Calculated properties

Formula; Case; Theory; Remark; (E_VBM − EF)_SOC − (E_VBM − EF)_noSOC for the rigid-band pristine host with the same number of holes [eV]
2H-WS₂ (P63/mmc) substitutionally doped with phosphorus to 7.7×10²⁰ cm⁻³ (2.08% of the sulfur sites); undoped r2SCAN+rVV10 cell shape and volume, layered bulk with periodically placed neutral dopants; r2SCAN on r2SCAN+rVV10 geometries; not checked against measurements; -0.001